DFT results

At the hybrid DFT (HSE06) level, VFe4AlSi2 (space group R-3m) (-0.75% biaxial strain in the (10-10) plane) shows a unit-cell parameter a of 3.904 angstrom, a c lattice constant of 19.00 angstrom, a crystallographic density D$_{x}$ of 7.144 g/cm3, an average nearest-neighbor distance ⟨d$_{NN}$⟩ of 2.358 angstrom, a d$_{min}$(V–first shell) of 2.347 angstrom and a d$_{max}$ from V to its first coordination shell of 2.383 angstrom.

According to DFT (r2SCAN), orthorhombic La$_{2}$PtSi$_{3}$ (space group Pmm2) has a unit-cell parameter a of 4.383 angstrom, a unit cell dimension b of 4.198 angstrom, a c lattice constant of 7.181 angstrom, a crystallographic density D$_{x}$ of 7.001 g/cm3, an average nearest-neighbor distance ⟨d$_{NN}$⟩ of 2.671 angstrom and an average distance from Si to its 3 nearest neighbors of 2.413 angstrom.

At the DFT (r2SCAN) level, cubic Ti$_{2}$NbPd (space group Fm-3m) shows a unit-cell parameter a of 6.348 angstrom, a crystallographic density D$_{x}$ of 7.663 g/cm3 and an average nearest-neighbor distance ⟨d$_{NN}$⟩ of 2.749 angstrom.

At the DFT (r2SCAN) level, monoclinic Ta$_{3}$NbAsP$_{3}$ (space group Cm) shows a unit-cell parameter a of 11.97 angstrom, a unit cell dimension b of 3.347 angstrom, a c lattice constant of 6.736 angstrom, a crystallographic density D$_{x}$ of 10.30 g/cm3, an average nearest-neighbor distance ⟨d$_{NN}$⟩ of 2.539 angstrom and a β (conventional cell) of 106.4 degrees.